{"compound": "H-terminated Si(100)-(2×1) (one H per dimer atom)", "system": "C atom (in C5H9O2; bonded to H and 2 C) of reacted acetylacetone (enol) (turned into C5H9O2 (with H from the slab, on Si)), coverage 0.85 per nm²", "method": "PBEsol ΔSCF on r²SCAN+rVV10 geometries", "remark": "other products may be lower", "core-level C 1s binding energy (from the vacuum level of the adsorbate-free surface, calibrated to one measured line) [eV]": 288.41}
{"compound": "α-cristobalite SiO2(101) with 4.9 single silanols per nm²", "system": "reaction O-Ru(EtCp)* + H2O + H2O → O-Ru(OH)* + EtCpH + H2O (co-reactant's ligand exchange; following O-H* + Ru(EtCp)(dmpd) → O-Ru(EtCp)* + Hdmpd; the grafted Ru is bonded to one O and one OH of the surface; dmpd = 2,4-dimethylpentadienyl), 1.63 nm² cell", "method": "RPBE//r²SCAN+rVV10", "remark": "not checked against measurements", "co-adsorption energy of both molecules before reaction (negative if bound) [eV]": -0.83}
{"compound": "rupture of the Si–O bond of the HSQ model compound SiH(OH)₂–OSiH₃ by the OH⁻ anion in aqueous media", "system": "3 further explicit waters, etchant at 1 mol/L, associative path", "method": "ωB97M-V/C-PCM//B3LYP-D4", "remark": "this method missed its lab check; the change with temperature is unreliable", "log10 of the Eyring rate per bond in s⁻¹ (80 °C, 1 mol/L of etchant)": 6.4}
{"compound": "Pd_5 on clean W-terminated WC(0001)", "system": "lowest form found, unreacted with the surface", "method": "RPBE", "remark": "the same calculation in r2SCAN+rVV10 missed its lab check; a larger cell may hold a lower, longer shape", "binding energy per atom against isolated adatoms (positive if bound) [eV]": 0.03, "energy to detach one atom as an isolated adatom [eV]": 0.06, "binding energy per atom against free atoms (positive if bound) [eV]": 3.82, "energy to split into adsorbed clusters of 3 and 2 atoms [eV]": 0.11}
{"compound": "TS2 of the aqueous Si(OH)₃-N(CH₃)₂ + H2O reaction (Si–N cleavage, cluster model of SiCN)", "system": "3 further explicit waters, in pure water, associative path; at this point: Si-N breaks and H transfer", "method": "ωB97M-V/SMD//B3LYP-D4", "Si-N Wiberg bond order (bond to the leaving group)": 0.15, "intrinsic atomic orbital charge on the central Si [e]": 1.90, "intrinsic atomic orbital charge on the leaving N [e]": -0.50}
{"compound": "gas-phase addition reaction of WO₂Cl₂ with Si₂H₆ giving W(SiH₃O)₂Cl₂", "method": "transition-state theory with Eckart tunneling on ωB97M-V//ωB97X-D3(BJ)", "remark": "not checked against measurements; spin-contaminated; needs a change of spin, so may be far slower; may be far slower at low pressure; a path in another spin may be far faster; strong spin-orbit coupling is left out", "log10 of the reaction probability per collision (100 °C, singlet path, high-pressure limit)": -33.7, "log10 of the reaction probability per collision (200 °C, singlet path, high-pressure limit)": -27.8, "log10 of the reaction probability per collision (300 °C, singlet path, high-pressure limit)": -23.9, "log10 of the reaction probability per collision (400 °C, singlet path, high-pressure limit)": -21.1}
{"compound": "pristine Ru(0001)", "system": "surface Ru atom (bonded to 9 Ru, and to C and Si of the adsorbate; 0.1 Å above the adsorbate-free surface's top heavy atom) beside reacted SiMe3Cl (split into C3H9Si (on Ru) and Cl (on Ru)), coverage 0.99 per nm²", "method": "r²SCAN on r²SCAN+rVV10 geometries", "remark": "other products may be lower", "Bader charge of Ru (ground state) [e]": 0.01, "Bader charge of Ru (with the core hole, counting its charge) [e]": -0.26}
{"compound": "OH-terminated amorphous Al₂O₃ (7.2 OH nm⁻²)", "system": "trimethoxy(phenyl)silane adsorbed, 2.22 nm² cell", "method": "r²SCAN+rVV10", "remark": "not checked against measurements; one patch of a glass that a learned potential made; the slab has a lower form", "molecular adsorption energy (negative if bound) [eV]": -1.67}
{"compound": "gas-phase oxidative-addition pathway from Co(CO)₂(NO) + SiH₂Cl₂ to CoH(SiHCl₂)(CO)₂(NO)", "method": "ωB97X-D3(BJ)", "remark": "spin-contaminated; the bond is only partly broken in the product", "reaction entropy at 298 K and 1 bar [J/(mol K)]": -177.9, "zero-point contribution to the reaction enthalpy [kJ/mol]": 6.3}
{"compound": "gaseous Ag(N2)⁻", "system": "singlet, anion of: (dinitrogen)silver", "method": "ωB97X-D3(BJ)", "harmonic wavenumber (mode 1 of 3 in ascending order) [cm-1]": 23, "harmonic wavenumber (mode 2 of 3 in ascending order) [cm-1]": 62, "harmonic wavenumber (mode 3 of 3 in ascending order) [cm-1]": 2495}
{"compound": "anatase-phase TiO₂ with 1 Ga substituted for Ti and 1 H inserted interstitially in a cell of 8 formula units", "system": "lowest arrangement found, stress-free, space group P1, the ideal anatase cell's axes a ≤ b", "method": "r²SCAN+rVV10", "remark": "not checked against measurements", "lattice constant a [Å]": 3.767, "lattice constant b [Å]": 3.775, "lattice constant c [Å]": 9.583, "volume per formula unit [Å³]": 34.06, "largest deviation of a cell angle from 90° [degrees]": 0.3}
{"compound": "the Si vacancy on Si-terminated fluorite NiSi2(311)", "system": "ideal cut, lowest-energy termination", "method": "PBEsol + transition-state theory with r²SCAN vibrations", "remark": "the same calculation in r2SCAN missed its lab check on pure metals' adatoms; a lower form of the defect may exist; this ideal face wouldn't be stable in equilibrium", "log10 of the defect's own diffusion coefficient in cm²/s at 300 °C (across [0-11])": -12.6}